When a surface O atom (bonded to H and Si, and to Hf of the adsorbate; level with the adsorbate-free surface's top heavy atom) beside the adsorbed product of the step O-Hf(NEtMe)3* + H2 → O-HfH(NEtMe)2* + HNEtMe (earlier: Hf(NEtMe)4 binds at O-H and loses NEtMe as HNEtMe) on (101)-oriented α-cristobalite SiO₂ with a single-silanol surface concentration of 4.9 × 10¹⁴ cm⁻² (adsorbed at a surface density of 0.61 × 10¹⁴ per cm²) is calculated with r2SCAN+rVV10 (remark: the product may have lower forms), the bond length O-H is 0.97 Å, the bond length O-Si is 1.65 Å and the bond length O-Hf (to the adsorbate) is 2.52 Å.
When a surface O atom (bonded to H and 2 Al, and to Si of the adsorbate; donating 2 H bonds to O; 0.1 Å above the adsorbate-free surface's top heavy atom) beside intact adsorbed SiF2 on hydroxylated (0001) surface of α-Al₂O₃ with a bridging OH density of 15.3 nm⁻² (adsorbed at a surface density of 0.73 × 10¹⁴ per cm²) is calculated with r2SCAN+rVV10, the bond length O-H is 1.00 Å, the shortest bond length O-Al is 1.91 Å, the longest bond length O-Al is 2.19 Å, the bond length O-Si (to the adsorbate) is 1.85 Å and the shortest hydrogen-bond length from H to its acceptor (donated to O) is 1.88 Å.